Calculated properties

According to DFT-r2SCAN, Ga solute atom at the [0001]-tilt Σ7 (213̄0) symmetric GB in hexagonal close-packed Ru (substituting for Ru 2.7 Å from the boundary plane, one solute atom per 0.61 nm²) (remark: this method missed its lab check) has a solute segregation energy, referenced to a substitutional site in bulk Ru (negative values favour segregation) of -0.46 eV.